Crystal, Symmetry, Case, Theory, Remark, Result
Ir7Zn, #225, -, r2SCAN meta-GGA, -, average volume per atom 14.2 Å³ per atom
As4Te5, #11, at 2 GPa, r2SCAN+D3(BJ), -, calculated lowest direct bandgap 0.752 eV
Ga4BAs4Sb, #160, -, r2SCAN meta-GGA, -, average volume per atom 22.2 Å³ per atom
rhombohedral Ba2BiTaO6, -, at 2 GPa, DFT (PBEsol), -, average volume per atom 15.4 Å³ per atom
Ba2OsCoO6, Fm-3m, -, DFT (PBEsol), not the ground state, mean density of states in a window of roughly ±0.2 eV centred on E_F 0.838 states/eV per atom; spin polarization around the Fermi energy 20.68 %; G_H 59.56 GPa; c11 199.2 GPa; c12 129.3 GPa; c44 85.12 GPa
Zr2IrRu3, R-3m, "+1.5% biaxial strain in the (0001) plane, other dimensions held", HSE06 hybrid DFT, -, calculated band gap 0.00 eV
Na2LiNiH6, #225, at 9 GPa, AM05, -, mean density of states in a window of roughly ±0.2 eV centred on E_F 0.255 states/eV per atom
LiS8, #8, at 4.5 GPa, HSE06 hybrid DFT, -, calculated band gap 0.00 eV
Ru2MoAl7Co, Cm, -, DFT (PBEsol), -, net spin moment 0.13 Bohr magnetons per atom
Mg5Pd4Pt, #123, +3.38% [100]/[001] shear strain, DFT (PBEsol), -, strain energy 4.273 meV per atom; stress in shear 2.615 GPa
InAl3As4, #42, -, DFT-LDA, doubtful: it includes the strain energy of another functional's geometry, energy relative to the Pmm2 ordering -3.828 meV per atom
TaW4MoAs6, P3m1, -, DFT (PBEsol), -, formation energy from the elements 0.35 eV/atom